When chlorotrimethylsilane adsorbed on methylated a-SiO2 representing SiOCH, with surface densities of 2.8 nm⁻² for Si-CH3 and 1.4 nm⁻² for OH (1.45 nm² cell, gas at 10 Pa) is calculated with transition-state theory on rev-vdW-DF2//r²SCAN+rVV10 (remark: not checked against measurements; one patch of a glass that a learned potential made; the slab may have a lower form), the log10 of the equilibrium fractional coverage by the intact molecule, ignoring reactions (250 °C) is -7.5.
We ran transition-state theory on ωB97M-V//r²SCAN+rVV10 on dicarbonyl(cyclopentadienyl)(ethyl)ruthenium adsorbed on hydroxylated monoclinic ZrO2(-111), with 4.5 bridging OH per nm² (1.33 nm² cell, gas at 10 Pa) (remark: not checked against measurements) and found that its log10 of the equilibrium fractional coverage by the intact molecule, ignoring reactions (250 °C) is -6.4.